At the r2SCAN meta-GGA level, MnRu5Ga4 in P4/mmm shows a formation energy of -0.31 eV per atom.

At the r²SCAN+rVV10 level, AgSb2F12 in P-1 shows a formation energy of -2.26 eV per atom.

At the r2SCAN meta-GGA level, Hf20Zr4C16Br in P1 (spin-paired calculation) shows a formation energy of -0.83 eV per atom.

At the r²SCAN+rVV10 level, Sr3PtSb2 in Pnma shows a formation energy of -1.16 eV per atom.

According to r2SCAN meta-GGA, Hf12Zr4N15F in P-3m1 (spin-paired calculation) has a formation energy of -1.88 eV per atom.

At the r2SCAN meta-GGA level, MoRu3 in P-6m2 shows a formation energy of 0.06 eV per atom.

According to r²SCANh, Ca12Bi8Ge11SiO48 in I-4 has a formation energy of -2.23 eV per atom.

According to r²SCAN+rVV10, Li2GeO3 in Cmc2_1 has a formation energy of -2.16 eV per atom.

At the r²SCANh level, In7GaSi8O28 in C2 shows a formation energy of -2.53 eV per atom.

According to r2SCAN meta-GGA, BaPdIn2Si in I4mm has a formation energy of -0.59 eV per atom.

According to HSE06 hybrid DFT, BiInS2 in P21/c has a formation energy of -0.30 eV per atom.

At the DFT (PBEsol) level, YRuSi2 in P2_1/m shows a formation energy of -0.89 eV per atom.